DFT results

crystal	symmetry	case	method	remark	result
cristobalite-type BAsO<sub>4</sub>	-	native arsenic interstitial, in the growth limit that most favours this defect	r²SCAN with HSE06 band edges	-	formation energy with Fermi level at valence band top (charge -1) 8.99 eV
Tb<sub>3</sub>Cu<sub>3</sub>Sb<sub>4</sub>	I-43d	antimony vacancy defect, in the growth limit that most favours this defect	r²SCAN with HSE06 band edges	-	formation energy with Fermi level at valence band top (charge +2) 2.60 eV; formation energy with Fermi level at valence band top (charge +1) 2.54 eV; formation energy with Fermi level at valence band top (charge 0) 2.60 eV; formation energy with Fermi level at valence band top (charge -1) 2.87 eV; formation energy with Fermi level at valence band top (charge -2) 3.83 eV; formation energy with Fermi level at valence band top (charge -3) 4.96 eV
Mg<sub>3</sub>TeO<sub>6</sub>	R3	tellurium on the magnesium site, 3a (0, 0, 0.21), allowed μ<sub>i</sub> giving the lowest defect ΔH<sub>f</sub>	r²SCAN with HSE06 band edges	further charges may be stable	formation energy with Fermi level at valence band top (charge +2) -3.20 eV; formation energy with Fermi level at valence band top (charge +1) 0.69 eV; formation energy with Fermi level at valence band top (charge 0) 4.38 eV
NbRuSb half-Heusler	-	substitutional nitrogen impurity at the antimony site, in the growth limit that most favours this defect	r²SCAN with HSE06 band edges	-	formation energy with Fermi level at valence band top (charge +1) 6.46 eV; formation energy with Fermi level at valence band top (charge 0) 6.35 eV; formation energy with Fermi level at valence band top (charge -1) 7.07 eV